Simulation summary

Formula, Symmetry, System, Method, Remark, Result
the aqueous cleavage of the Si-O bond of Si(OSiH3)F2-OSiH3 (a cluster model of SiO2) by OH⁻ with N(CH3)4⁺, -, "3 further explicit waters, etchant at 1 mol/L, its parts already together, an alternative to the lowest path found, associative path", ωB97M-V/C-PCM//B3LYP-D4, this method missed its lab check, "effective activation Gibbs energy at 25 °C (maximum rise above the lowest preceding minimum, reactants included) 62.2 kJ/mol"
the reaction CH2CCH2* + O* → CH2CCH* + OH* on Mo(321), -, -, r2SCAN+rVV10//rev-vdW-DF2, the same calculation in rev-vdW-DF2 missed its lab check, reaction barrier referenced to the separately adsorbed reactants 1.19 eV
RuSi, Pm-3m, -, RPBE on rescaled r2SCAN geometries, not checked against measurements, ballistic conductance per cross-sectional area of the bulk crystal for [010] transport at 300 K 0.444 ×10¹⁵ S/m²
low-density a-InGaZnO4 (ρ = 4.75 g/cm³), -, "O atom (bonded to 3 In; 3.88 Å from the defect) at interstitial H (charge +1; as a hydroxyl; nearest metals In at 2.6 Å, In at 2.6 Å, Zn at 3.7 Å, Zn at 3.7 Å and Zn at 3.8 Å)", r2SCAN, such values missed their lab check; a learned potential made the glass, ¹⁷O C_Q 5.80 MHz; EFG asymmetry parameter η 0.48
the reaction Ru(dmbd)(CO)3* → Ru(CO)3* + dmbd* on Ru(0001) precovered with 3.8 NH per nm², -, "1.59 nm² cell, dmbd: 2,3-dimethylbutadiene", harmonic transition-state theory on r2SCAN+rVV10//rev-vdW-DF2, "the same calculation in rev-vdW-DF2 missed its lab check on clean surfaces' barriers; a lower path may have been missed; only an estimate, as no saddle converged; may be too fast, as any rise to the separated fragments isn't counted", "log10 kf(200 °C) in s⁻¹ -6.2; log10 kf(300 °C) in s⁻¹ -2.7; log10 kf(400 °C) in s⁻¹ -0.3; log10 of the reactive uptake coefficient at 300 °C, excluding site blocking by the layer 0.0"
"amorphous multicomponent oxide with In, Ga and Zn cations in a mole ratio of 1:3:6", -, "O atom (bonded to 1 In, 2 Ga and 1 Zn; 3.65 Å from the defect) at an O vacancy (charge +2; the missing O was bonded to 1 Ga and 3 Zn; nearest metals Zn at 2.1 Å, Zn at 2.4 Å, Ga at 2.5 Å, Ga at 2.9 Å and Zn at 3.2 Å)", LAK on r2SCAN geometries, such values missed their lab check; a learned potential made the glass; the structure isn't a minimum in HSE06; includes a lasting rearrangement of the glass, ¹⁷O C_Q -3.37 MHz
gallium(III) phosphide, -, "Zn interstitial, charge state +2", r2SCAN + T-matrix, not checked against measurements; the defect's scattering is probably a little low; a weak resonance can come from the cell's size, frequency of resonant phonon scattering 2.2 THz
rutile titania, "P42/mnm, No. 136", "substitutional Zn impurity at the Ti site, charge -2, atom: O with 2 Ti at 1.87 to 1.88 Å and 1 Zn at 2.07 Å, 2.1 Å from the defect", HSE06 ΔSCF on r2SCAN geometries, such values missed their lab check, "EB(O 1s) − EB(O 1s, perfect crystal) -0.25 eV"